Calculated properties

crystal; method; remark; rate constant k(250 °C) per path for descent of the step by the exchange mechanism [s⁻¹]; rate constant k(400 °C) per path for descent of the step by the exchange mechanism [s⁻¹]
one adsorbed chromium atom at a step with a triangular microfacet (B type) on the (111) surface of gold; transition-state theory on r²SCAN+rVV10; "this method missed its lab check on barriers; the prefactor is assumed, and may be tenfold off; only a scale, as the barrier is under 3 kT"; 1.5e+11; 2.7e+11